Simulation summary

With DFT-PBEsol, we obtain for the band of the O-H stretch of OH bonded to Hf (one mode per cell) at the reacting site before the step O-H* + TaCl5 → O-TaCl4* + HCl on OH-covered monoclinic HfO2(-111) (2.3 terminal OH nm⁻², 2.3 bridging OH nm⁻²) (cell area 1.3 nm²) (remark: not checked against measurements; rough, from few k-points) a total in-plane IR intensity per cell (both components added) of 10 km/mol.
Calculations on a surface Al atom (bonded to 9 Al, and to O of the adsorbate; 0.1 Å above the adsorbate-free surface's top heavy atom; one of 3 alike) beside reacted N2O (split into N2 (with no bond to the surface) and O (on Al)) on bare Al(111) (coverage 0.91 per nm²) with r²SCAN on r²SCAN+rVV10 geometries (remark: other products may be lower) yield a ground-state q_Bader(Al) of 0.70 e and a Bader charge on core-ionised Al, counting the hole's positive charge of -0.49 e.
With DFT (r2SCAN), we obtain for Si on Y's site next to Zr on Y's site in cubic Y2O3 in Ia-3 (in its lowest form at each charge) (remark: its two charges lie on unlike sites or axes; not checked against measurements) a transition level ε(0/-1) measured from the VBM of 4.28 eV, a pressure coefficient of the (0/-1) charge transition level with respect to the valence band edge of 55 meV/GPa and a pressure coefficient of the (0/-1) transition level relative to the conduction band, as depth below the CBM of -28 meV/GPa.
With RPBE, we obtain for Ni2Al3 in P-3m1 (D513 structure, in shear on (11-20) along [0001], other stresses relaxed) (remark: the indices depend on the axes' setting, which may be turned 180° about c from the usual one) a true shear stress τ at γ = 19.2% of 11.6 GPa, a true shear stress τ at γ = 20.1% of 11.4 GPa and a true shear stress τ at γ = 21% of 9.41 GPa.
With PW6B95-D3(BJ)//ωB97X-D3(BJ) (ωB97X-V for some structures), we obtain for the gas-phase reaction MoO2Br2 + Si(NH2)4 → MoO2(NH2)Br + SiBr(NH2)3 (second reactant: a molecular model of an amino group; surface modeled: silicon nitride) (remark: not checked against measurements; the saddle lies below the separated products; another of the model's groups binds in the highest saddle, which may lie too low; a lower saddle may exist) a H(TS) − H(separated reactants) at 298 K on the singlet (S = 0) surface of -11.6 kJ/mol.
With DD-r²SCAN, we obtain for N_{O} in cubic Sc2O3 (net spin moment: 1 μB for charge 0, 0 μB for charge -1) a configuration-coordinate difference ΔQ between the q = 0 and q = -1 equilibrium geometries of 1.67 amu^½ Å and a largest shift in atomic position between the relaxed 0 and -1 charge states of 0.12 angstrom.
With ωB97M-V/C-PCM//B3LYP-D4, we obtain for the aqueous cleavage of the Si-O bond of Si(CH3)2(OH)-OH (a cluster model of a low-k organosilicate) by water (3 further explicit waters, in pure water, associative path) (remark: this method missed its lab check) a ΔG of the product complex vs. separated reactants (25 °C) of 10.1 kJ/mol.
Calculations on Si3H8* dissociation to SiH3SiH2SiH2* + H* over Si-precovered, Si-terminated TaSi2(10-12) (11.8 adatoms/nm²) (surface cell area 1.53 nm²) with optB88-vdW//rev-vdW-DF2 (remark: the same calculation in rev-vdW-DF2 missed its lab check on clean surfaces' barriers) yield an activation energy (E_a) relative to the adsorbed reactant state of 0.59 eV, a reverse reaction barrier with respect to separately adsorbed products of 1.72 eV and an E_a,app (from the gas-phase reactant) of -0.18 eV.
Calculations on a lone Se atom on monolayer h-BN (free-standing) with an SW (5-7-7-5) defect (where it lands from above, the relaxed defect's two sides differing and one being called the upper) with r²SCAN+rVV10 (remark: bonds of the sheet break open; the atom heals the defect) yield a calculated E_g at Γ (72-atom periodic sheet) of 3.23 eV.
With r²SCAN+rVV10, we obtain for the reaction Zr(NMe2)4 → Zr(NMe2)3* + NMe2* (dissociative adsorption) on anatase TiO2(101) without adsorbates (1.16 nm² supercell) (remark: this method missed its lab check on barriers; a higher saddle may lie on the way; crowded by its periodic images; the saddle covers only a later part of the step; the saddle covers only part of the step) an E_a (reverse) of 0.03 eV.
Calculations on the gas-phase ligand exchange GaF3 + SiH(CH3)3 → GaHF2 + SiF(CH3)3 with ωB97X-D3(BJ) yield an internuclear separation of the reacting Ga–F bond in the first reactant of 1.73 angstrom, a Ga-F Mayer BO (reacting bond, reactant 1) of 1.06, a first reactant's Hirshfeld charge on gallium of 0.83 e, a d(Si–H) of the reacting bond in the second reactant of 1.49 angstrom, a Si-H Mayer BO (reacting bond, reactant 2) of 0.94 and a Hirshfeld charge at the Si center of the second reactant of 0.36 e.
With HSE06 on r²SCAN geometries, we obtain for an O atom (bonded to 1 In, 1 Ga and 1 Zn; 3.30 Å from the defect) at an O vacancy with one H 2.1 Å away (charge -1; as H on metal; the missing O was bonded to 2 In, 1 Ga and 1 Zn; the metals nearest to the vacant site are In at 1.3 Å, In at 2.1 Å, Ga at 2.3 Å, Zn at 2.7 Å and Ga at 3.4 Å) in amorphous InGaZnO4 (cooled at 3 K/ps) (remark: such values missed their lab check; a learned potential made the glass; metals trap two of the electrons, and in HSE06 such forms are almost never as stable as charge +1) a C_Q (e²qQ/h) of ¹⁷O of 4.56 MHz.
Calculations on N on Ge's site next to a vacancy of Ge in diamond-cubic Ge in Fd-3m (at the measured lattice, charge -2, spin 1/2, about Cs symmetry, nucleus: Ge with 3 Ge at 2.48 to 2.53 Å, with the most spin, mean of 2 alike) with r²SCAN on HSE06 geometries (remark: probably depends on the cell's size; sensitive to the k-mesh) yield a ∫(ρ↑ − ρ↓) dV over the atom's Voronoi cell of 0.158 electrons.
Calculations on Mg substituted at the W position in non-crystalline W39Si23N38 (mean value over the sites sampled) with PBEsol on r²SCAN geometries (remark: not checked against measurements; a learned potential made the glass; some hops don't start from their lowest state; some hops end in hardly any well; sites were chosen for an easy hop of the host's atom) yield a ΔE‡ for the hop into a neighboring W vacancy of 0.46 eV.
Calculations on Rh_{As} in monoclinic As2Se3 (4e site, 3-fold Se coordination, ⟨d⟩ = 2.42 Å) with r²SCAN+rVV10 (remark: the spin is unsure) yield a m_loc(Rh), q = -3, PAW-sphere projection of 0.32 μB.
With binary-encounter-Bethe (BEB) theory on G0W0 levels//ωB97X-D3(BJ), we obtain for gaseous InMe(NiPr2) (name: (diisopropylamido)(methyl)indium) (remark: not checked against measurements) an electron-impact total ionization cross section (TICS) at 50 eV of 27.5 Å², an electron-impact total ionization cross section (TICS) at 70 eV of 28.9 Å², an electron-impact total ionization cross section (TICS) at 100 eV of 28.0 Å², an electron-impact total ionization cross section (TICS) at 200 eV of 22.1 Å², an electron-impact total ionization cross section (TICS) at 500 eV of 13.0 Å² and an electron-impact total ionization cross section (TICS) at 1000 eV of 7.92 Å².